Calculated properties

According to GGA-PBEsol, the Ge(Al) defect (next to 4 P) in Al6P5As in C222, orthorhombic (4.17% Ge substitution) has a theoretical widest DOS gap near the Fermi level EF of 1.316 eV and a theoretical occupied-unoccupied gap of 0.000 eV.